{"compound": "the gas-phase reaction BiH2(NEtMe) → BiH2 + NEtMe", "method": "CCSD(T)//PBE0-D3(BJ)", "remark": "not checked against measurements", "bond dissociation enthalpy at 298 K [kJ/mol]": 170.1}